Simulation summary

Formula	Symmetry	Case	Functional	Remark	Result
hexagonal NbZnGa	P6₃/mmc, no. 194	-	PET-OMat-S (machine-learned potential)	-	energy of formation -0.12 eV per atom
monoclinic HgN₄H₈Cl₂	C2/m, no. 12	-	PBEsol+D3	doubtful	hole mass (harmonic mean over directions) 2.005 m_e
PtFePdNi	P2/m	-	DFT (PBEsol)	-	net moment 1.08 μB per atom
rhombohedral Mg₂Sc₂Pt₃	R3̄m, no. 166	(0001) plane strained biaxially by +3%	WC	-	density of states within about 0.2 eV of the Fermi level 0.573 states/eV per atom
Ba3SrGe2O8	Amm2	+4.5% shear strain between [100] and [010]	BEEF-vdW	-	mean electron mass 0.43 electron masses
monoclinic Cr₅NiSe₈	P2/m, no. 10	-	r2SCAN meta-GGA	-	energy of formation -0.74 eV per atom
CdHg3S3Se	R3m	-	r2SCAN meta-GGA	-	volume 21.6 Å³ per atom
cubic Hf₃Sn	Pm3̄m, no. 221	-	MACE-MPA-0 (machine-learned potential)	-	energy of formation -0.25 eV per atom